First-principles data

At the r²SCAN+D3(BJ) level, C18H8N4Te2 [C2/m] shows an E_form of 0.14 eV/atom.

According to r²SCAN, Ni14CoMn [Amm2] has an E_form of -0.02 eV/atom.

At the HSE level, Ni2NbTaTi2Si10 [I4/mmm] (remark: doubtful: it includes the strain energy of another functional's geometry) shows an E_form of -0.25 eV/atom.

According to SevenNet-0 (machine-learned potential), Al2InYO6 [Cm] has an E_form of -2.67 eV/atom.

According to vdW-DF-cx, InRh2Ti2 [P4/mbm] (remark: doubtful: it includes the strain energy of another functional's geometry) has an E_form of -0.63 eV/atom.

According to vdW-DF2, GeCO4 [I-4] has an E_form of -1.32 eV/atom.

At the GGA-PBEsol level, AgBaSbO4 [P-42c] shows an E_form of -1.41 eV/atom.

According to GGA-PBEsol, Fe4Co8Si3Ge [Pm-3m] has an E_form of -0.35 eV/atom.

At the r²SCAN level, NiCo2Fe3Mn6 [Cm] (Cm atomic arrangement with 33% mixed pairs) shows an E_form of 0.47 eV/atom.

At the HSE level, CaCo2Ga2 [I4/mmm] shows an E_form of -0.03 eV/atom.

According to SCAN, AlB6Sb7 [R3] (remark: doubtful: it includes the strain energy of another functional's geometry) has an E_form of 0.37 eV/atom.

At the r²SCAN level, FeV4S4 [I4/m] shows an E_form of -0.93 eV/atom.